Calculated properties

| Compound | Symmetry | Case | Functional | Remark | Result |
|---|---|---|---|---|---|
| Zn3AuIr2 | P4/mmm, no. 123 | - | PET-MAD-S 1.6 (machine-learned potential) | - | E_form -0.24 eV per atom |
| Mo2W3S7Se3 | Cm, no. 8 | 2D slab, 2 layers | r²SCAN+D3(BJ) | doubtful | electron affinity 3.81 eV |
| PtTa | Pmma, no. 51 | (110)-oriented surface, 9.5 Å film | PBEsol | - | γ_surf 2.72 J/m² |
| Sc6AsS5 | C2/m, no. 12 | (010)-oriented surface, 11.0 Å film | BEEF-vdW | - | DOS near E_F (about ±0.2 eV) 0.527 states/eV per atom |
| Ni3PtCo2Fe2 | Pmm2, no. 25 | neutral O at an interstitial site, 32-atom cell | SCAN+rVV10 | - | DOS near E_F (about ±0.4 eV) 0.595 states/eV per atom; near-E_F spin polarization -56.66 %; total magnetization of the cell 49.68 μB; largest local magnetic moment (spin contribution) 3.218 μB |
| Zn7Ir5Sr | C2, no. 5 | - | HSE06 | - | DOS near E_F (about ±0.4 eV) 0.370 states/eV per atom |
| Pt2SnS2Se4 | C2/m, no. 12 | 2D slab, 1 layer | PET-MAD-S 1.6 (machine-learned potential) | doubtful: it includes the strain energy of another functional's geometry | E_form -0.45 eV per atom |
| NiCo8Fe | Pm, no. 6 | substitutional Al impurity at the Fe site, 1 in 4 | r2SCAN | - | DOS near E_F (about ±0.4 eV) 0.825 states/eV per atom; near-E_F spin polarization -68.70 %; total magnetization of the cell 66.83 μB; largest local magnetic moment (spin contribution) 2.865 μB |